Simulation summary

Task: estimate the r2SCAN result for Sr₂YBiSe₅ in C2/m.
Answer: average volume per atom 31.8 Å³ per atom

Task: estimate the r2SCAN result for Ta₂MoFe₆ in P6₃/mmc.
Answer: average volume per atom 13.3 Å³ per atom

Q: What does r2SCAN give for MgVCrCuZnSn in Cm?
A: The maximum local moment m_max is 3.37 μB, the magnetization is 0.00 T and the absolute value of the spin polarization at EF is 0.00 %.

Task: estimate the GW (G0W0@r2SCAN) result for Be₂O(NO₃)₂ in Pa-3.
Answer: calculated band gap 4.96 eV